DFT results

Q: What does r2SCAN give for Al-site Y at a c-type TSD in aluminum nitride (space group P63mc) (b = [0001], line direction [0001], lowest-energy core found, one defect every 10.0 Å along the line)?
A: The shortest interatomic distance from Y in the bulk crystal (charge state 0) is 2.16 Å, the net charge on the yttrium atom from Löwdin population analysis, for the bulk defect with total charge 0 is 1.02 e and the bulk defect relaxation volume (q = 0) is 12.7 Å^3.

Task: estimate the PBEsol result for Y_Rh at the 1/2⟨110⟩ edge dislocation in rhodium metal (space group Fm-3m) (Burgers vector b = 1/2⟨110⟩, ξ = ⟨112⟩, glide on (111), linear defect density of 1 per 9.3 Å).
Answer: Y nearest-neighbour distance at the dislocation core 2.69 Å, Löwdin Q(Y), core site -0.08 e, separation between the most favourable binding site and the centre of the dislocation core 4.3 Å and percentage excess in Voronoi volume at its preferred site in the pristine core 7.6 %